disordered RuO2 layer on Ru(0001), with 3.8 OH per nm² (a model of ruthenium's native oxide) versus amorphous SiO2 with 4.1 OH per nm², initial uptake of tricarbonyl(trimethylenemethane)ruthenium after the inhibitor butanethiol (100 Pa; a full layer wherever it stays), precursor pressure at the surface 10 Pa; transition-state theory on rev-vdW-DF2//r2SCAN+rVV10 (no better than guessing on published processes) (remark: this method missed its lab check on sticking probabilities; first steps on ideal surfaces, not a film's selectivity; one patch of a glass that a learned potential made; the limits are for a further step that takes 1 s or no time; the reference surface relaxed to a lower form; the slab has a lower form; this approach missed its lab check on selectivity; uptake on oxidised Ru may be too low); lower bound of log10 of the oxidized-Ru-to-SiO$_{2}$ uptake-rate ratio at 250 °C -11.4; lower bound of log10 of the oxidized-Ru-to-SiO$_{2}$ uptake-rate ratio at 350 °C -9.5; upper limit of log10 of the uptake rate on oxidised Ru over that on SiO$_{2}$ at 250 °C -9.1; upper limit of log10 of the uptake rate on oxidised Ru over that on SiO$_{2}$ at 350 °C -5.5